Calculated properties

Crystal, System, Functional, Remark, Result
reactant complex of the gas-phase abstraction Ni(acac)2 + OH → Ni(CH3C(O)CHC(CH2)O)(acac) + H2O, quartet; acac: acetylacetonate, PW6B95-D3(BJ)//ωB97X-D3(BJ), not checked against measurements; a ground state's spin is unsure, ΔH_298 with respect to the isolated reactants -88.0 kJ mol⁻¹
substitutional gallium impurity on a host site 3.9 Å below the stepped (10-15) face of ruthenium, -, rev-vdW-DF2, -, Ga z-coordinate relative to the top atoms of the clean slab (positive towards vacuum) -3.86 angstrom; displacement Δr of Ga from its nominal lattice site 0.02 angstrom; distance between Ga and the closest Ru atom 2.66 angstrom; Ga Bader charge 0.42 e; largest atomic displacement in the host lattice 0.06 angstrom
non-crystalline In2O3, "O atom (bonded to 4 In; 3.01 Å from the defect) at an O vacancy holding one H (charge -1; as H on metal; the missing O was bonded to 3 In; nearest metals In at 2.1 Å, In at 2.4 Å, In at 2.5 Å, In at 3.2 Å and In at 3.6 Å)", HSE06 on r2SCAN geometries, "such values missed their lab check; a learned potential made the glass; it may ionize in a larger cell; metals trap two of the electrons, and in HSE06 such forms are almost never as stable as charge +1; includes a lasting rearrangement of the glass", ¹⁷O C_Q -3.21 MHz
amorphous InGaZnO4 of low density (4.75 g/cm³), "Ga atom (bonded to 4 O at 1.82 to 1.87 Å) (the lower in coupling of 2 such), defect-free, quenched sample 5", r2SCAN with semicore states, such values missed their lab check; a learned potential made the glass, C_Q(⁷¹Ga) -13.8 MHz